bare TiSi2 (001) substrate (C54 phase), C atom (in C12H29N3Ta; bonded to N and 3 C) of reacted Ta(NtBu)(NEt2)3 (split into C12H29N3Ta (on Si and Ti) and C4H10N (on Si and Ti)), adsorbed at an areal density of 0.64/nm²; RPBE ΔSCF on r2SCAN+rVV10 geometries (remark: its lab check passed, but had no case like this; the thin slab distorts; the surface is metastable, as it has a lower form; other products may be lower); C 1s binding energy (referenced to the Fermi level, calibrated to one measured line) 286.26 eV
isolated neutral Ta–Bi diatomic system, lowest electronic state found, unrestricted calculation; scalar-relativistic ωB97M-V (remark: unlike r2SCAN's); 2M_S at R = 2.2 Å 0.00
scandium and tantalum co-doped Hf0.5Zr0.5O2, monoclinic P21/c polymorph, 3.12% and 3.12% of cation sites respectively, stress-free, Hf15Zr15ScTaO64 SQS supercell, one configuration; HSE06 (remark: not checked against measurements); mean electronic dielectric constant 4.41
gas-phase dissociative electron attachment e⁻ + WCp2 → WCp⁻ + Cp; ωB97M-V//ωB97X-D3(BJ) (remark: not checked against measurements; a ground state's spin is unsure); 0 K thermochemical limit for the reaction 5.25 eV